With HSE06 ΔSCF on r2SCAN+rVV10 geometries, we obtain for a surface Zr atom (bonded to 6 O and H; 0.9 Å below the adsorbate-free surface's top heavy atom) beside intact adsorbed SiH2(NEt2)2 on bare monoclinic ZrO2(-111) (coverage 0.75 per nm²) (remark: its lab check passed, but had no case like this; less sure for a transition metal in a compound) a Zr 3d5/2 binding energy shift relative to the substrate peak of -0.32 eV.
Calculations on Mg on Ga's site next to a vacancy of P in zinc-blende GaP (space group F-43m) (charge -1, spin 1/2, about Cs symmetry, nucleus: Ga with 4 P at 2.35 to 2.36 Å, 3.95 Å from the atom with the most spin, mean of 2 alike) with HSE06 hybrid DFT yield a Voronoi atomic spin population ρ of 0.025 electrons, a l = 0 projected spin population in the atom's PAW sphere of 0.008 electrons, a p-projected spin magnetization within the atom's PAW sphere of 0.012 electrons and an integrated d spin density inside the atomic PAW sphere of 0.004 electrons.
With rev-vdW-DF2, we obtain for the band of the symmetric stretch of H bonded to Ge and Si (one mode per cell) at the reacting site after the step Ge2H6(g) → Ge2H5* + H* (at neighbouring atoms of two dimers in one row (bare Si and bare Ge)) on clean Si(001)-2×1 (2.4 nm² cell) (remark: not checked against measurements; the product may have lower forms) an IR band intensity per simulation cell (electric field along the surface normal) of 0.0 km/mol.
With HSE06 on r2SCAN+rVV10 geometries, we obtain for a (110) superlattice of perovskite BaTiO3 and BaZrO3 (2 and 2 cation planes in turn, stress-free, space group Pma2) (remark: not checked against measurements) a theoretical VBM–CBM gap of 3.9 eV.
Calculations on the reaction Ti(NMe2)4 → Ti(NMe2)3* + NMe2* (dissociative adsorption) on bare Ir(111) (1.02 nm² cell) with r2SCAN+rVV10 (remark: crowded by its periodic images; the saddle may be that of another motion) yield a change in activation energy on including ZPE, with the adsorbed state as the initial state of -0.06 eV and a ZPE(TS) − ZPE(separated reactants) of -0.03 eV.
With DFT-LDA, we obtain for wurtzite Al0.67Sc0.33N carrying Si on the cation sublattice at 2.08% site occupancy and C on the anion sublattice at 2.08% site occupancy (stress-free, one quasi-random Al31Sc16SiCN47 cell, uniform polarization reversal through the layered hexagonal structure) (remark: not checked against measurements) a switching barrier Eb of 55.0 meV per formula unit, a ΔE between final and initial polarization states, E_final − E_initial, with dopants kept on their original sites of 1.2 meV per formula unit and a switched charge density along c divided by two (Ps) of 107.9 μC cm⁻².
With HISS, we obtain for a near-interface V_O at the 4H-SiC(11-20)/SiO2 interface (3.2 Å into the amorphous SiO2 from interface 1, total charge 0, reaction: Si-Si + H2 → Si-H + H-Si) (remark: one path at one site in one model; may include a change elsewhere in the stack; not checked against measurements) an initial-state energy on the reaction path, measured from the bare neutral site and isolated H2 of 0.07 eV, a transition-state energy relative to the isolated neutral site and gas-phase H2 of 2.86 eV and an EFS − E(site⁰) − E(H2, gas) of -0.28 eV.
Calculations on CO on GaN(10-10) with full NH2 coverage of the top Ga atoms and full H coverage of the top N atoms (one per atom) (coverage 1.01 per nm², intact) with rev-vdW-DF2//r2SCAN+rVV10 (remark: not checked against measurements; at best metastable, as a reacted form is lower in r2SCAN+rVV10) yield an adsorption energy (negative if bound) of -0.16 eV.
Calculations on the P_{Cd} defect in ordered Mg0.75Cd0.25Te (space group P-43m) (an ordered alloy) with DD-RSH-CAM yield a nearest-neighbour P–Te distance, charge state 0 of 2.68 Å, a magnitude of the P displacement from its lattice site for defect charge 0 of 0.58 Å, a nearest-neighbour P–Mg distance, charge state -1 of 2.48 Å, a magnitude of the P displacement from its lattice site for defect charge -1 of 2.77 Å, a nearest-neighbour P–Mg distance, charge state -2 of 2.47 Å and a magnitude of the P displacement from its lattice site for defect charge -2 of 2.59 Å.
With r2SCAN+rVV10//rev-vdW-DF2, we obtain for an adlayer of NH on Al/Cu-terminated η2-CuAl(001) (axes b < c < a) (1.23 nm² cell) (remark: not checked against measurements; the surface itself rearranges) an integral formation energy per adsorbate at 8.1 nm⁻², NH3(g)/H2(g) references of -0.72 eV and an integral formation energy per adsorbate at 9.7 nm⁻², NH3(g)/H2(g) references of -0.69 eV.
With r2SCAN molecular dynamics, we obtain for the recoil ejection of H from the surface of Ge(111) with one chemisorbed hydrogen atom on every atop site (kick along the outward normal to the H atom, which has 1 H-Ge bond to the surface and is outermost, 1.25 nm² cell at 0 K) (remark: this method missed its lab check on differences between elements' cohesive energies; from the kinematics of one elastic head-on hit from behind, so not a sputtering threshold) a minimum incident He ion energy to reach the recoil threshold of 4.93 eV, a minimum incident Ne ion energy to reach the recoil threshold of 17.5 eV, a minimum incident Ar ion energy to reach the recoil threshold of 33.0 eV, a minimum incident Kr ion energy to reach the recoil threshold of 67.5 eV, a minimum incident Xe ion energy to reach the recoil threshold of 105 eV and an electron energy Ee required to produce the threshold recoil in a head-on elastic collision of 1.46 keV.
With B3LYP-D4/C-PCM, we obtain for the first intermediate in the aqueous cleavage of the Ge-O bond of Ge(OH)3-OGe(OH)3 (a cluster model of GeO2) by oxalic acid (3 further explicit waters, etchant at 1 mol/L, associative path; at this point: adduct) a Ge(central)–O(leaving) bond length of 1.790 Å.
Calculations on NiCl2* dissociation to NiCl* and Cl* on the Ni/Si-terminated NiSi(111) surface with 2.6 preadsorbed Si atoms per nm² (1.16 nm² cell) with rev-vdW-DF2 (remark: this method missed its lab check on clean surfaces' barriers; it may split as it lands) yield an activation energy from the adsorbed reactant of 0.23 eV.
Calculations on P on Si's site next to a vacancy of C in 4H-SiC (space group P63mc) (on the hexagonal site of Si and the quasi-cubic site of C, net spin 1 μB at charge 0 and 0 μB at charge -1) with DD-r2SCAN yield a mass-weighted lattice relaxation ΔQ between the 0 and -1 charge states of 2.23 amu^½ Å and a maximum atomic displacement between charge states 0 and -1 of 0.31 Å.
Calculations on layered hexagonal phase of ZnO with a cadmium cation fraction of 8.33%, constrained to stay flat (clamped to the wurtzite phase's (0001) plane at -3% biaxial strain, one quasi-random Zn44Cd4O48 cell) with HSE06 on r2SCAN+rVV10 geometries (remark: this method missed its lab check) yield a theoretical VBM–CBM gap (counting any defect levels) of 2.2 eV.
Calculations on an N atom (bonded to 3 Si at 1.65 to 2.01 Å; 1.6 Å from the defect's centre; 3.7 Å into the amorphous Si3N4 from the interface at the N face (000-1) of Al0.25Ga0.75N) at an N vacancy (charge +1; 2.3 Å into the amorphous Si3N4 from the interface at the N face (000-1) of Al0.25Ga0.75N) in a stack of Si3N4 on polar Al0.25Ga0.75N surfaces with PBEsol ΔSCF on HSE06 geometries (remark: atoms' shifts narrowly missed their lab check; one small model of the interface; includes a wider rearrangement of the stack; a bond of the stack has broken; a lower structure may be missing) yield a N 1s core-level shift (CLS) referenced to the same atom in the defect-free cell of 0.28 eV, an initial-state component of the N 1s CLS vs. the same atom in the defect-free cell of 0.10 eV and a final-state (screening) contribution to the N 1s binding energy shift relative to the same atom in the defect-free structure of 0.18 eV.
With optB88-vdW on rev-vdW-DF2 geometries, we obtain for an ordered monolayer of the phosphonic acid C6H7O3P (R-PO(OH)2 → RPO3H* + ½ H2, R = phenyl) on clean Al(111) single-crystal surface (4.15 molecules per nm², 2 per cell) (remark: this kind of calculation missed its lab check; such changes were mostly too negative; noisy by about 0.05 eV; a thicker slab binds a little more weakly) a work function difference (coated minus uncoated) of -1.87 eV.
With B3LYP-D4/C-PCM, we obtain for the first transition state in the aqueous cleavage of the Ge-O bond of Ge(GeH3)3-OH (a cluster model of germanium) by acid hydrolysis with H3O⁺ (3 further explicit waters, etchant at 1 mol/L, associative path; at this point: Ge-O forms and H transfer) a Ge(central)–O(leaving) bond length of 1.952 Å, an unsigned wavenumber of the imaginary mode of 310 1/cm, a length of the partially formed Ge-O bond of 2.796 Å and a ∠(forming bond, bond to LG) of 179 °.
Calculations on an In atom (bonded to 6 O; 3.50 Å from the defect) at an O vacancy holding one H (charge -1; as H on metal; the missing O was bonded to 2 In and 2 Zn; nearest metals Zn at 1.5 Å, In at 1.7 Å, Zn at 2.1 Å, In at 2.5 Å and In at 3.5 Å) in amorphous oxide with a metal composition of In:Ga:Zn = 2:1:3 with LAK on r2SCAN geometries (remark: such values missed their lab check, which had only other elements; a learned potential made the glass; it may ionize in a larger cell; metals trap two of the electrons, and in HSE06 such forms are almost never as stable as charge +1) yield a ¹¹⁵In C_Q of 105 MHz.
Calculations on the Mg_{i} defect in C (space group Fd-3m) (charge -2, no free-carrier scattering, 1e20 defects/cm³) with r2SCAN + T-matrix and Boltzmann transport (remark: this method missed its lab check on dopants that give free carriers) yield a relative lowering of the 300 K lattice thermal conductivity of 81 % and an excess thermal resistivity at 300 K of 1.8 m K/kW.
Calculations on the band of the umbrella of CH3 bonded to Ga (2 modes per cell) at the reacting site after the step Hf-O-H* + GaMe3 → Hf-O-GaMe2* + CH4 (earlier: HfCl4 binds at O-H and loses Cl as HCl, then H2O replaces the grafted group's Cl with OH, releasing HCl (three times)) on α-cristobalite SiO2(101) with 4.9 single silanols per nm² (1.6 nm² cell) with DFT (PBEsol) (remark: not checked against measurements; the product may have lower forms) yield an IR band intensity per simulation cell (electric field along the surface normal) of 6.8 km/mol.
Calculations on a single Bi adatom at a B step (with a triangular microfacet) of Cu(111) with r2SCAN+rVV10 yield an energy change on moving from the terrace to the foot of the step of -0.689 eV.
With HISS, we obtain for H at an interstitial site in amorphous In-Sn oxide (In:Sn = 5:1 at. ratio) (remark: a learned potential made the glass; the activation energy is too high, to judge by measurements on In-Ga-Zn oxides) an inter-sample standard deviation of the long-range activation barrier for migration from the deepest site, charge state +1 of 0.10 eV.
With DD-r2SCAN, we obtain for C on O's site next to La on Hf's site in monoclinic HfO2 (space group P21/c) (in its lowest form at each charge) (remark: the supercell may bias an open shell's anisotropy; not checked against measurements) a linear strain dependence of the formation energy under in-plane biaxial tension on (001), defect charge -2, Fermi level pinned at the valence band edge of -433 meV/% and a slope of defect formation energy vs. tensile strain, uniaxial stress along [100], charge -2, Fermi level at the valence band edge of -200 meV/%.
With harmonic transition-state theory on optB88-vdW//rev-vdW-DF2, we obtain for CH3CH2OH(ads) → CH2CH2OH(ads) + H(ads) on Me-amd-precovered (2.5 nm⁻²) Rh(111) (1.57 nm² cell, Me-amd: N,N'-dimethylacetamidinate) (remark: the same calculation in rev-vdW-DF2 missed its lab check on clean surfaces' barriers; any barrier to entering the layer is left out) a log10 γ (reaction probability per gas-phase collision with the surface, no blocking by the layer, 300 °C) of -3.2.
Calculations on amorphous Mo48Si12O40 (melt-quenched, atoms at rest) with r2SCAN + Kubo-Greenwood on PBEsol geometries (remark: this method missed its lab check on glasses; the true value may be far higher, owing to localization; its elements have begun to separate, so it may depend on the cell's size; a learned potential made the glass) yield a residual electrical resistivity ρ_res of 449 μΩ cm.
Calculations on the reaction Nb-O + NH3 → Nb-NH2 + H-O of one molecule with one Nb-O bond in Nb2O5 in non-crystalline form (at one 2 Å bond picked as typical, with the attacked Nb bonded to 6 O, and the leaving O to 2 Nb at an angle of 148° to the bond) with r2SCAN+rVV10 (remark: barely checked against measurements; a learned potential made the glass; other bonds change too; probably about 0.2 eV too low, to judge by coupled cluster on molecules; the search is unsure in glasses with a metal; includes the molecule's move from another atom, where it may react more easily; the attacked bond doesn't fully break) yield an Ea (from the molecule's lowest state next to the bond) of 2.38 eV.
Calculations on an O atom (bonded to 4 Zn; 3.98 Å from the defect) at interstitial H (charge -1; as a hydroxyl; nearest metals Zn at 2.5 Å, Zn at 2.5 Å, Zn at 2.6 Å, Zn at 2.7 Å and In at 2.9 Å) in amorphous In-Zn-O with In:Zn = 1:5 with HSE06 on r2SCAN geometries (remark: such values missed their lab check; a learned potential made the glass; it may ionize in a larger cell; metals trap two of the electrons, and in HSE06 such forms are almost never as stable as charge +1; includes a lasting rearrangement of the glass) yield a ¹⁷O quadrupolar coupling constant C_Q of -1.72 MHz.
Calculations on an N atom (bonded to 2 C and Mo, and to Mo of the surface; one of 3 alike) of intact adsorbed Mo(NMe2)4 on uncovered (110) face of molybdenum (coverage 0.89 per nm²) with r2SCAN ΔSCF on r2SCAN+rVV10 geometries (remark: its lab check passed, but had no case like this; partly dissociated, with a bond stretched by over 18%) yield a N 1s BE (vs. EF, one-point calibration to experiment) of 398.47 eV.
Calculations on an H interstitial near the interface of pseudomorphic In0.5Ga0.5As with InP(001) (1.1 Å into the InP from interface 1, bonded to 1 P at charge +1, bonded to 2 In at charge -1) with HSE06 hybrid DFT (remark: one site in one model; a metastable level; this method missed its lab check) yield a (0/-1) charge transition level above the VBM of In0.5Ga0.5As of 0.51 eV, an E_CBM(In0.5Ga0.5As) − ε(0/-1) of 0.01 eV, a (0/-1) charge transition level above the VBM of InP of 0.97 eV and an E_CBM(InP) − ε(0/-1) of 0.35 eV.
With PBEsol on HSE06 geometries, we obtain for Ga on Hf's site next to N on O's site in HfZrO4 (space group Pc) (polar orthorhombic phase, Hf and Zr in alternate (001) planes, charge +3, spin 1/2, on the O site with 1 Hf and 2 Zr at a mean 2.11 Å, about C1 symmetry, nucleus: Zr with 7 O at 2.03 to 2.36 Å, 3.31 Å from the atom with the most spin) (remark: the isotropic part lacks core polarization) a ⁹¹Zr dipolar hyperfine term T (A∥ = a_iso + 2T) of -2.22 MHz.
With r2SCAN+rVV10, we obtain for the etch step *AlCl + *OH + HF(g) → *AlCl-F + H2O(g) (HF turning OH into H2O) on chlorinated α-Al2O3(0001), with 5.1 terminal Cl and 5.1 bridging OH per nm² (1.37 nm² cell) (remark: not checked against measurements) an energy of adsorption before reaction (negative = favourable) of -0.52 eV and a ΔE_rxn with reactants and products at infinite separation of -0.11 eV.